Computed values

compound & space group & system & method & remark & result & expt. \\
\hline
BiFe$_{2}$O$_{6}$Ti & R3 & - & CHGNet 0.3.0 (machine-learned potential) & - & minimum optical phonon frequency ω$_{min}$ at the Γ point (imaginary modes negative) 86.93 1/cm & - \\
MoN$_{2}$W & Pmm2 & +1% biaxial strain parallel to (001) & PET-OMAD-S (machine-learned potential) & - & V/N 10.1 Å³/atom & - \\
Cu$_{2}$In$_{2}$S$_{3}$Se & C2 & -1% biaxial strain parallel to (001) & DFT (PBEsol) & - & lattice constant a 12.36 Å; b-axis length 5.498 Å; lattice constant c 5.613 Å; ρ 5.163 g/cm3; mean nearest-neighbour distance 2.340 Å; distance from copper to the closest atom in its first coordination shell 2.264 Å & - \\
HfO$_{6}$Si$_{2}$ & C222 & - & DFT (PBE) & - & V/N 17.2 Å³/atom & - \\
Bi6Se2Te7 & C2/m & - & HSE06 hybrid DFT & - & computed E$_{gap}$ 0.89 eV & - \\
Cu$_{5}$Mo & R$\bar{3}$c & +3% biaxial strain parallel to (0001) & DFT (PBE) & - & average DOS within approximately ±0.4 eV of the Fermi level 0.796 states/eV per atom & - \\
MgZn2S3 & Cc & +5.4% shear strain between [001] and [010] & DFT (PBEsol) & - & hole conductivity effective mass (directional harmonic mean) 0.445 m_0 & - \\
Si$_{4}$Ta$_{2}$TiZr & Pmm2 & - & AM05 & doubtful: it includes the strain energy of another functional's geometry & formation energy -0.48 eV/atom & - \\
GaN$_{4}$Sc$_{2}$Y & I4/mmm & with the lattice vectors of YSc$_{2}$InN$_{4}$ & r2SCAN+D3(BJ) & - & computed minimum direct band gap 0.974 eV & - \\
NiCoAl2 & P4/mmm & - & DFT (PBEsol) & - & average DOS within approximately ±0.2 eV of the Fermi level 0.587 states/eV per atom; average band velocity magnitude at E$_{F}$ 3.558 10⁵ m/s & - \\
CdS & Fm$\bar{3}$m & with the lattice vectors of MnS & DFT (PBEsol) & - & longitudinal wave speed c$_{L}$ in a polycrystal 6.522 km/s; S-wave velocity of the polycrystalline material 2.847 km/s; Debye characteristic temperature from elastic data 385.8 K & unstrained CdS (P63mc): longitudinal speed of sound = 4.47 km/s, transverse speed of sound = 1.79 km/s, Debye temperature = 219 K \\
MgSe$_{2}$Zn & P3m1 & +2.4% biaxial strain parallel to (0001) & GW (G0W0 from PBE) & - & computed minimum direct band gap 2.431 eV & - \\
AgLaPbSb & P4/nmm & +1.5% biaxial strain parallel to (110) & DFT-LDA & - & V/N 26.1 Å³/atom & - \\
GeSnO4 & F-43m & - & PBE0@PBE & - & computed E$_{gap}$ 4.73 eV & - \\
AlMn$_{2}$P$_{2}$ & Cmmm & - & DFT (PBEsol) & - & total magnetic moment per atom 0.70 μ_B/atom & - \\
NiAs-type MoN & P6$_{3}$/mmc & +0.5% biaxial strain parallel to (0001) & DFT (PBEsol) & - & strain perpendicular to the (0001) plane -0.305 % & - \\
CoF$_{4}$Ni & Cmmm & +3.6% biaxial strain parallel to (001) & LDA+U & doubtful: the cell isn't fully relaxed & V/N 11.1 Å³/atom & - \\
N$_{7}$NbTi$_{6}$ & R$\bar{3}$m & 6 GPa & r2SCAN meta-GGA & - & V/N 9.5 Å³/atom & - \\
Cu$_{2}$SSe$_{3}$SnZn & Cm & under biaxial strain of +3% in the (001) plane, other dimensions fixed & PET-OMat-S (machine-learned potential) & - & strain energy per atom 15.43 meV atom⁻¹; average of the two in-plane principal stresses (tension taken as positive) 3.358 GPa & - \\
EuPtSn & Pnma & - & PBE+U & - & largest on-site spin moment 6.730 Bohr magnetons & - \\
In4As3Sb & Cm & -0.8% uniaxial strain along [100] & PET-OMAD-S+D3(BJ) (machine-learned potential) & - & V/N 28.7 Å³/atom & - \\
Al$_{3}$CuNi & I4mm & - & r2SCAN meta-GGA & doubtful: it includes the strain energy of another functional's geometry & formation energy -0.32 eV/atom & - \\
Ge$_{3}$Sn & Cm & - & PBE+SOC & - & average DOS within approximately ±0.4 eV of the Fermi level 0.086 states/eV per atom & - \\
CuF$_{8}$Ir & Imm2 & uniaxial strain ∥ [100]: -2.25% & DFT (PBEsol) & - & V/N 13.2 Å³/atom & - \\
HfMo$_{2}$V & P2/m & - & DFT (PBEsol) & - & minimum optical phonon frequency ω$_{min}$ at the Γ point (imaginary modes negative) 125.0 1/cm & - \\
HfO$_{8}$TiV$_{2}$ & C222 & - & vdW-DF-cx & - & total magnetic moment per atom 0.16 μ_B/atom & - \\
Ge$_{5}$N$_{8}$Si & I$\bar{4}$ & -1.5% biaxial strain parallel to (001) & HSE06@PBE & - & computed minimum direct band gap 3.652 eV & - \\
Ni$_{5}$Pd$_{2}$ & R$\bar{3}$m & ferromagnetic configuration & DFT-LDA & - & spin polarization near E$_{F}$ -63.55 %; largest on-site spin moment 0.762 Bohr magnetons & - \\
rock-salt NTi & Fm$\bar{3}$m & +0.75% biaxial strain parallel to (001) & r2SCAN meta-GGA & - & average DOS within approximately ±0.2 eV of the Fermi level 0.418 states/eV per atom; average band velocity magnitude at E$_{F}$ 7.149 10⁵ m/s; strain energy per atom 2.000 meV atom⁻¹; average of the two in-plane principal stresses (tension taken as positive) 4.779 GPa & - \\
zinc-blende GeSi & - & [111] axis strained by +2%, remaining dimensions unchanged & optB86b-vdW & - & hole conductivity effective mass (directional harmonic mean) 0.133 m_0; strain energy per atom 4.354 meV atom⁻¹; uniaxial stress (tension positive) 3.267 GPa & - \\
cubic perovskite O$_{3}$SrW & - & - & PET-OMAD-S (machine-learned potential) & without LO-TO splitting & highest phonon wavenumber at q = 0 (without LO–TO splitting) 662 1/cm & - \\
Ge$_{2}$HfTi & Pmma & +3.6% biaxial strain parallel to (001) & DFT-LDA & - & average DOS within approximately ±0.2 eV of the Fermi level 0.474 states/eV per atom & - \\